Computed values

With r2SCAN, we obtain for Hf2Gd2O7 in #12 a splitting between the top valence band and the next same-spin band of 0.18 eV.